- amorphous In-Ga-Zn oxide (In:Ga:Zn = 1:1:2), Zn atom (bonded to 4 O; 3.19 Å from the defect) at an O vacancy holding two H (charge +2; as one H on metal and a hydroxyl; the missing O was bonded to 1 In, 1 Ga and 2 Zn; nearest metals In at 2.0 Å, Zn at 2.2 Å, Zn at 2.4 Å, Ga at 2.6 Å and Zn at 3.5 Å): r2SCAN meta-GGA (remark: such values missed their lab check; a learned potential made the glass; includes a lasting rearrangement of the glass) ⁶⁷Zn NMR quadrupolar coupling parameter C_Q -15.0 MHz, electric field gradient asymmetry parameter 0.88
- gallium zinc oxide (amorphous, 1 Ga per 2 Zn), Zn atom (bonded to 4 O; 3.97 Å from the defect) (the lower in coupling of 2 such) at an O vacancy holding one H (charge -1; as H on metal; the missing O was bonded to 2 Ga and 1 Zn; nearest metals Ga at 1.6 Å, Ga at 1.7 Å, Zn at 2.1 Å, Zn at 2.6 Å and Zn at 3.5 Å): LAK on r²SCAN geometries (remark: such values missed their lab check; a learned potential made the glass; metals trap two of the electrons, and in HSE06 such forms are almost never as stable as charge +1) ⁶⁷Zn NMR quadrupolar coupling parameter C_Q 23.7 MHz
- indium zinc oxide (amorphous, 1 In per 1 Zn), Zn atom (neighbours O at 1.97, 1.99, 2.17 and 2.24 Å; H at 1.68 Å; nearest metal Zn at 2.83 Å; 1.68 Å from the defect) at interstitial H (charge -1; as H on metal; nearest metals Zn at 1.7 Å, In at 1.8 Å, Zn at 2.7 Å, Zn at 2.8 Å and Zn at 2.8 Å): LAK on r²SCAN geometries (remark: such values missed their lab check; a learned potential made the glass; usually not the lowest form at this charge) ⁶⁷Zn NMR quadrupolar coupling parameter C_Q -21.2 MHz, electric field gradient asymmetry parameter 0.77
- amorphous InGaZnO4 generated with a cooling rate of 270 K/ps, Zn atom (bonded to 5 O at 1.99 to 2.35 Å), quenched, defect-free, sample ID 5: r2SCAN meta-GGA (remark: such values missed their lab check; a learned potential made the glass) ⁶⁷Zn NMR quadrupolar coupling parameter C_Q 22.7 MHz, electric field gradient asymmetry parameter 0.58
- a-In–Ga–Zn–O with cation ratio In:Ga:Zn = 1:3:2, Zn atom (bonded to 4 O at 1.92 to 2.18 Å), quenched, defect-free, sample ID 4: HSE06 on r²SCAN geometries (remark: such values missed their lab check; a learned potential made the glass) ⁶⁷Zn NMR quadrupolar coupling parameter C_Q 35.0 MHz
- a-In–Ga–Zn–O with cation ratio In:Ga:Zn = 2:1:2, Zn atom (neighbours O at 1.93, 1.96, 2.03 and 2.06 Å; nearest metal Zn at 2.97 Å; 2.26 Å from the defect) at an O vacancy (charge +2; the missing O was bonded to 1 In, 1 Ga and 1 Zn; nearest metals Zn at 2.3 Å, Ga at 2.7 Å, In at 3.0 Å, In at 3.1 Å and Ga at 3.4 Å): LAK on r²SCAN geometries (remark: such values missed their lab check; a learned potential made the glass) ⁶⁷Zn NMR quadrupolar coupling parameter C_Q -20.9 MHz, electric field gradient asymmetry parameter 0.47
- amorphous In-Ga-Zn oxide (In:Ga:Zn = 1:3:6), Zn atom (with a share of the trapped electrons; neighbours O at 1.90, 1.95 and 2.03 Å; nearest metal Zn at 2.58 Å; 2.61 Å from the defect) at an O vacancy holding one H (charge -1; as H on metal; the missing O was bonded to 2 Ga and 2 Zn; nearest metals Ga at 1.8 Å, Ga at 2.2 Å, Zn at 2.4 Å, Zn at 2.6 Å and Zn at 2.9 Å): LAK on r²SCAN geometries (remark: such values missed their lab check; a learned potential made the glass; metals trap two of the electrons, and in HSE06 such forms are almost never as stable as charge +1) ⁶⁷Zn NMR quadrupolar coupling parameter C_Q 24.2 MHz, electric field gradient asymmetry parameter 0.41
- a-In–Ga–Zn–O with cation ratio In:Ga:Zn = 3:1:2, Zn atom (bonded to 4 O; 2.18 Å from the defect) at interstitial H (charge +1; as a hydroxyl; nearest metals Zn at 2.2 Å, Ga at 2.5 Å, In at 2.6 Å, In at 2.9 Å and In at 2.9 Å): HSE06 on r²SCAN geometries (remark: such values missed their lab check; a learned potential made the glass) ⁶⁷Zn NMR quadrupolar coupling parameter C_Q -17.5 MHz
- a-In–Ga–Zn–O with cation ratio In:Ga:Zn = 1:1:4, Zn atom (bonded to 5 O; to 4 O without the defect; 2.35 Å from the defect) at interstitial H (charge +1; as a hydroxyl; nearest metals Zn at 2.3 Å, Ga at 2.4 Å, Ga at 2.7 Å, Zn at 2.8 Å and Zn at 3.2 Å): r2SCAN meta-GGA (remark: such values missed their lab check; a learned potential made the glass; includes a lasting rearrangement of the glass) ⁶⁷Zn NMR quadrupolar coupling parameter C_Q -9.0 MHz, electric field gradient asymmetry parameter 0.30
- amorphous In-Ga-Zn oxide (In:Ga:Zn = 2:1:1), Zn atom (bonded to 3 O; to 4 O without the defect; 2.43 Å from the defect) at an O vacancy (charge 0; the missing O was bonded to 2 In and 2 Zn; nearest metals Zn at 1.6 Å, In at 1.9 Å, In at 2.2 Å, Zn at 2.4 Å and In at 3.5 Å): r2SCAN meta-GGA (remark: such values missed their lab check; a learned potential made the glass) ⁶⁷Zn NMR quadrupolar coupling parameter C_Q 56.5 MHz, electric field gradient asymmetry parameter 0.14
- gallium zinc oxide (amorphous, 1 Ga per 1 Zn), Zn atom (bonded to 4 O at 1.95 to 2.08 Å) (the lower in coupling of 2 such), quenched, defect-free, sample ID 2: HSE06 on r²SCAN geometries (remark: such values missed their lab check; a learned potential made the glass; the sign means little, as η is near 1) ⁶⁷Zn NMR quadrupolar coupling parameter C_Q -22.7 MHz
- indium zinc oxide (amorphous, 1 In per 5 Zn), Zn atom (bonded to 4 O; 2.40 Å from the defect) at interstitial H (charge -1; as a hydroxyl; nearest metals Zn at 2.4 Å, Zn at 2.4 Å, Zn at 2.6 Å, Zn at 2.8 Å and Zn at 2.9 Å): HSE06 on r²SCAN geometries (remark: such values missed their lab check; a learned potential made the glass; it may ionize in a larger cell; metals trap two of the electrons, and in HSE06 such forms are almost never as stable as charge +1; includes a lasting rearrangement of the glass) ⁶⁷Zn NMR quadrupolar coupling parameter C_Q 21.1 MHz
- a-In–Ga–Zn–O with cation ratio In:Ga:Zn = 3:1:1, Zn atom (bonded to 4 O; 3.73 Å from the defect) at an O vacancy holding one H (charge -1; as H on metal; the missing O was bonded to 2 In and 1 Zn; nearest metals Ga at 1.1 Å, Zn at 1.8 Å, Zn at 2.0 Å, In at 3.3 Å and Zn at 3.4 Å): LAK on r²SCAN geometries (remark: such values missed their lab check; a learned potential made the glass; it may ionize in a larger cell; metals trap two of the electrons, and in HSE06 such forms are almost never as stable as charge +1) ⁶⁷Zn NMR quadrupolar coupling parameter C_Q -17.6 MHz
- amorphous In-Zn oxide (In:Zn = 1:3), Zn atom (bonded to 4 O; 2.66 Å from the defect) at an O vacancy (charge 0; the missing O was bonded to 2 In and 1 Zn; nearest metals Zn at 1.6 Å, In at 1.9 Å, In at 2.3 Å, Zn at 2.7 Å and Zn at 3.1 Å): r2SCAN meta-GGA (remark: such values missed their lab check; a learned potential made the glass; it may ionize in a larger cell) ⁶⁷Zn NMR quadrupolar coupling parameter C_Q 18.9 MHz, electric field gradient asymmetry parameter 0.71
- a-In–Ga–Zn–O with cation ratio In:Ga:Zn = 1:2:1, Zn atom (bonded to 5 O; 3.34 Å from the defect) at interstitial H (charge -1; as a hydroxyl; nearest metals Ga at 2.5 Å, Ga at 2.6 Å, Ga at 2.9 Å, Ga at 3.0 Å and Zn at 3.2 Å): LAK on r²SCAN geometries (remark: such values missed their lab check; a learned potential made the glass; metals trap two of the electrons, and in HSE06 such forms are almost never as stable as charge +1) ⁶⁷Zn NMR quadrupolar coupling parameter C_Q 17.2 MHz
- a-In–Ga–Zn–O with cation ratio In:Ga:Zn = 5:1:6, Zn atom (bonded to 3 O; to 5 O without the defect; 3.32 Å from the defect) at interstitial H (charge -1; as a hydroxyl; nearest metals Zn at 2.3 Å, Zn at 2.3 Å, Zn at 2.5 Å, In at 2.6 Å and Ga at 2.7 Å): r2SCAN meta-GGA (remark: such values missed their lab check; a learned potential made the glass; it may ionize in a larger cell; metals trap two of the electrons, and in HSE06 such forms are almost never as stable as charge +1; includes a lasting rearrangement of the glass) ⁶⁷Zn NMR quadrupolar coupling parameter C_Q 32.0 MHz, electric field gradient asymmetry parameter 0.55